Calculated properties

orthorhombic SmBiPo [Pnma, no. 62] by r²SCAN+rVV10 (remark: 4f moments left out) -> net magnetic moment μ 0.00 μB/atom
cubic Nb3Sb7 [Im-3m, no. 229] by DFT-r2SCAN -> net magnetic moment μ 0.00 μB/atom